Simulation summary

| Formula | Symmetry | Method | Elastic shear modulus [GPa] | Young's modulus [GPa] |
|---|---|---|---|---|
| tetragonal La3 Pd4 Y5 | P4/mmm | DFT (r2SCAN) | 28 | 71 |
| tetragonal Cs2 Ge1 Pb1 | I-42d | DFT (r2SCAN) | 7 | 17 |
| orthorhombic Cu1 Nd1 O3 | Pnma | r²SCAN+U | 56 | 146 |
| ZnGaAsS | Pmm2 | r²SCAN+rVV10 | 41 | 104 |